| compound | space group | system | functional | remark | result | lab value |
|---|---|---|---|---|---|---|
| ordered Cd0.6Hg0.4Te | R3m, rhombohedral | (100) in-plane biaxial strain of +2% | AM05 | - | volume per atom 35.9 Å³ per atom | - |
| wurtzite cadmium selenide | P63mc, hexagonal | +1.6% biaxial strain in (11-20), no Poisson relaxation | HSE06@PBE | - | theoretical Eg^dir 1.303 eV | unstrained CdSe (α, P63mc): band gap = 1.74 eV (298 K) |
| CdHgAsBr | R3m, rhombohedral | - | PET-MAD-S 1.6 (machine-learned potential) | - | formation energy from the elements -0.34 eV per atom | - |
| Sr2Pd2Zn | C2/c | - | MACE-MPA-0 (machine-learned potential) | without LO-TO splitting | maximum zone-center phonon frequency (no LO-TO splitting) 158 cm^-1 | - |
| HfSi2O6 | C222, orthorhombic | under 4 GPa pressure | GGA-PBE | - | distance from Si to its farthest first-shell neighbor 1.619 Å; relative volume variation -3.775 % | - |
| NiPd | P-6m2, hexagonal | - | EAM (force field) | - | shear modulus (VRH average) 45.72 GPa; Young's modulus (Voigt–Reuss–Hill average) 124.7 GPa; elastic stiffness coefficient c11 228.4 GPa; elastic stiffness coefficient c12 136.7 GPa; elastic stiffness coefficient c13 98.55 GPa; elastic stiffness coefficient c33 245.5 GPa | - |
| LiYCo6O8 | R3, rhombohedral | - | r²SCAN | - | maximum spin magnetic moment on a single atom 2.530 μ_B | - |
| Ta2CrV2N5 | P3m1 | +0.5% uniaxial strain along [0001] | GGA-PBEsol | - | DOS within ~0.2 eV of EF 0.247 states/eV per atom; strain-induced change in total energy 0.563 meV/atom; uniaxial stress (tension positive) 4.112 GPa | - |